First-principles data

Ir2PtNiAl4 in P4mm, (110) surface, 4.2 Å film
functional: DFT (PBEsol)
E_vac − EF: 5.0 eV

(0 0 1) MgYSc surface in P4/nmm, 13.8 Å film
functional: DFT (PBEsol)
E_vac − EF: 2.8 eV

(0 0 1) Ni5Ga6 surface in Immm, 11.9 Å film
functional: r2SCAN meta-GGA
E_vac − EF: 4.7 eV

(1 0 1) Nb3IrPt2 surface in P4/mmm, 8.2 Å film
functional: BLYP
E_vac − EF: 3.9 eV

Fe4Pd4Ni5, (100)-oriented film, about 9 Å thick (on the ordered crystal's own axes)
functional: HISS
remark: doubtful: the cells may be in different spin or electronic states, so their differences needn't come from the stated change
E_vac − EF: 4.2 eV

(1 0 0) ZrPt7Ge2 surface in I4/mmm, 4.0 Å film
functional: HSE06 hybrid DFT
E_vac − EF: 4.8 eV

(0 0 1) SrNiAl2 surface in Cmcm, 10.7 Å film
functional: HISS
E_vac − EF: 3.8 eV

(1 0 1) Ag9Cu surface in P4/m, 13.5 Å film
functional: DFT (PBEsol)
E_vac − EF: 4.3 eV

V5Cr4Ni in P4/mmm, (110) surface, 6.1 Å film
functional: DFT (PBEsol)
E_vac − EF: 4.9 eV

ScPt3Ga3 in R-3, (10-11) surface, 11.0 Å film
functional: DFT (PBEsol)
E_vac − EF: 4.5 eV

V2MoO6 in P42/mnm, (001) surface, 8.2 Å film
functional: HSE06 hybrid DFT
E_vac − EF: 4.2 eV

RuSbP in Pmn21, (110) surface, 10.6 Å film
functional: MGGAC
E_vac − EF: 4.9 eV

(0 0 1) CaCu2In surface in Pmma, 7.2 Å film
functional: DFT (PBEsol)
E_vac − EF: 3.7 eV

(0 0 1) CaIrInGa2Al surface in Pmma, 21.3 Å film
functional: OFR2
E_vac − EF: 3.2 eV

RhZn8 in I4/mmm, (110) surface, 11.5 Å film
functional: vdW-DF-cx
E_vac − EF: 4.4 eV

(1 0 0) ScTiP surface in P4/nmm, 13.0 Å film
functional: HSEsol
E_vac − EF: 3.8 eV

(0 1 0) CoZnSn surface in Ama2, 8.1 Å film
functional: HSE06 hybrid DFT
E_vac − EF: 4.3 eV

(10-10) Fe7GaAl4 surface in P-3m1, 7.0 Å film
functional: HSE06 hybrid DFT
remark: doubtful: the cells may differ in a second way, such as a distortion that only some of them made, so their differences needn't come from the stated change
E_vac − EF: 4.3 eV

(11-20) SrAgIn2 surface in R-3m, 4.7 Å film
functional: optPBE-vdW
E_vac − EF: 3.9 eV

(1 0 0) BaAu2AgGa surface in I-4m2, 8.9 Å film
functional: SCAN+rVV10
E_vac − EF: 3.6 eV

(11-20) TaVMoC2 surface in R3m, 4.5 Å film
functional: HISS+SOC
E_vac − EF: 3.8 eV

(0 0 1) Sc3Au2Ga4 surface in C2/m, 14.6 Å film
functional: DFT (PBEsol)
E_vac − EF: 4.1 eV

Ti4Ta4W3 in C2/m, (110) surface, 13.4 Å film
functional: r2SCAN+SOC
E_vac − EF: 4.4 eV

Fe2CuAl3, (110)-oriented film, about 8 Å thick, with Au for the outermost Cu
functional: HSE06 hybrid DFT
remark: doubtful
E_vac − EF: 4.7 eV